MS2 gives CaMg7Se8 in F-43m an electron effective mass m* of 0.23 m_e.
DFT-r2SCAN predicts that LaAuCuGa in R3m has a density of states within about 0.2 eV of the Fermi energy of 0.662 states/eV per atom, a ⟨vF⟩ of 4.107 10⁵ m/s, an isotropically averaged Drude plasma energy of 4.504 eV, an ab-plane unscreened plasma frequency of 5.160 eV, a Drude ħω_p (c-axis component) of 2.759 eV and a ρ0λ averaged over transport directions of 13.51 10⁻¹⁶ Ω m².
DFT-r2SCAN predicts that Al3NP2 in P3m1, trigonal (-3% equibiaxial strain in (0001)) (remark: without LO-TO splitting) has a highest-frequency Γ mode without LO–TO splitting of 697 cm⁻¹.
PET-OMAD-S (machine-learned potential) gives AgCu5 in P4/mmm, tetragonal (uniaxial strain ∥ [110]: +1.5%) (remark: without LO-TO splitting) a highest-frequency Γ mode without LO–TO splitting of 245 cm⁻¹.
DFT-PBEsol predicts that In6PSb5 in P3m1, trigonal has a softest optical mode frequency at q = 0 (negative if unstable) of 22.45 cm⁻¹, a κl,avg (300 K) of 6.874 W/mK, an in-plane (⊥ c) lattice thermal conductivity at room temperature of 7.500 W/mK and a lattice thermal conductivity (κxx + κyy + κzz)/3 at room temperature with one isotope per element of 6.896 W/mK.
DFT-PBEsol predicts that MgMn3AuSn in R3m, rhombohedral (remark: not the ground state; doubtful) has a calculated energy band gap of 0.00 eV.
SevenNet-0 (machine-learned potential) gives GeTe3 in P4/mmm, tetragonal a volume of 30.0 A^3/atom.
DFT-r2SCAN gives BaCd2AuZn in I4mm (on the lattice of BaMg2AuZn) a c-axis resistivity–mean free path product of 15.51 10⁻¹⁶ Ω m².
WC predicts that VPt2Ni2 in C2/m, monoclinic has a density of states within about 0.2 eV of the Fermi energy of 1.362 states/eV per atom.
MACE-MPA-0 (machine-learned potential) predicts that LaAlSn in P-6m2, hexagonal has a softest optical mode frequency at q = 0 (negative if unstable) of -69.05 cm⁻¹.
PET-OMat-S (machine-learned potential) predicts that BaMgSe2 in Cmcm has a heat of formation of -1.62 eV/atom.
MACE-MPA-0 (machine-learned potential) gives PbGeTe4 in I422, tetragonal (+1% equibiaxial strain in (001)) (remark: without LO-TO splitting) a highest-frequency Γ mode without LO–TO splitting of 144 cm⁻¹.
LAK predicts that ZrNb2N in P4/nmm, tetragonal (remark: doubtful: it includes the strain energy of another functional's geometry) has a heat of formation of -0.87 eV/atom.
r2SCAN+SOC predicts that HgGaAsTe in Cm, monoclinic has a density of states within about 0.4 eV of the Fermi energy of 0.077 states/eV per atom.
r2SCAN+D3(BJ) predicts that Al4GaN5 in R-3m has a volume of 8.4 A^3/atom.
HSE12 predicts that GeSiC in Imm2, orthorhombic (remark: doubtful) has a calculated energy band gap of 0.59 eV.
DFT-PBEsol gives Pb2SiGe3 in Cm, monoclinic (remark: without LO-TO splitting) a highest-frequency Γ mode without LO–TO splitting of 359 cm⁻¹.
DFT-PBEsol predicts that MgAu2SnTe4 in I-4, tetragonal has a volume of 32.2 A^3/atom.
DFT-PBEsol gives Au2GeSTe2 in P3m1, trigonal a softest optical mode frequency at q = 0 (negative if unstable) of -110.2 cm⁻¹.
DFT (LDA) predicts that Zr2AlN3 in Immm, orthorhombic has a density of states within about 0.2 eV of the Fermi energy of 0.250 states/eV per atom.
HSE06+D3 predicts that carbon disulfide in Cmce, orthorhombic (at a pressure of 6 GPa) has a calculated minimum vertical band gap of 2.950 eV.
SevenNet-0 (machine-learned potential) gives Cs2LiCdF6 in I4/mmm, tetragonal a K0 of 28 GPa.
DFT-PBEsol predicts that MgTi2W in P4/mmm, tetragonal has a softest optical mode frequency at q = 0 (negative if unstable) of 159.2 cm⁻¹.
DFT-HSE06 gives VPd5 in Cmmm, orthorhombic a calculated energy band gap of 0.00 eV.
DFT-r2SCAN predicts that PbCO2Cl in C2/m, monoclinic (-1% equibiaxial strain in (010)) (remark: without LO-TO splitting) has a highest-frequency Γ mode without LO–TO splitting of 1650 cm⁻¹.
DFT-HSE06 predicts that Ti4V in I4/m, tetragonal has a heat of formation of 0.13 eV/atom.
DFT-r2SCAN gives Nb2CSb MAX phase a volume of 16.0 A^3/atom.
PBEsol+D3(BJ) predicts that SrAlF6 in Fm-3m, cubic (+1.2% equibiaxial strain in (001)) has a density of states within about 0.2 eV of the Fermi energy of 1.652 states/eV per atom, a strain energy of 1.654 meV atom⁻¹ and a mean in-plane stress σ∥ (positive = tensile) of 1.552 GPa.
In the lab, unstrained CrB2 (P6/mmm) shows a band gap of 0 eV (a metal, no gap). DFT (LDA) gives AlB2-type CrB2 in P6/mmm (+0.75% shear strain between [1-100] and [11-20]) a calculated energy band gap of 0.00 eV.
DFT-HSE06 predicts that InGa3P4 in R3m has a calculated minimum vertical band gap of 1.928 eV.
DFT-PBEsol predicts that V5Pt in C2/m, monoclinic has a volume of 13.2 A^3/atom.
DFT-r2SCAN predicts that barium metatantalate in P-31m, trigonal (+3% equibiaxial strain in (11-20)) (remark: without LO-TO splitting) has a highest-frequency Γ mode without LO–TO splitting of 765 cm⁻¹.